{"compound": "Cr(110) deposited on LaScO3(010)", "method": "r2SCAN+rVV10", "interface spacing [angstrom]": 1.36}
{"compound": "SiGe(001)–MnB interface", "method": "r2SCAN with HSE06 band edges", "remark": "this method failed its lab check", "Schottky barrier height for electrons [eV]": 0.59, "Schottky barrier height for holes [eV]": 0.45}